Simulation summary

compound & symmetry & theory & arithmetic mean of the Voigt and Reuss shear moduli [GPa] & Young's modulus (Voigt–Reuss–Hill average) [GPa] & frequency of the highest optical mode at Γ in the computed cell [1/cm] & ΔH_mix relative to Co₃Pt₂Ni₃ (Pmmm) and Co₃Pd₂Ni₃ (Pmmm) [meV per atom] & VRH Poisson's ratio & polycrystalline longitudinal sound velocity [km s⁻¹] \\
\hline
Co₆Pd₃PtNi₆ & Fmm2 & EAM (force field) & 60.18 & 162.2 & 285.1 & 3.304 & 0.348 & 4.944 \\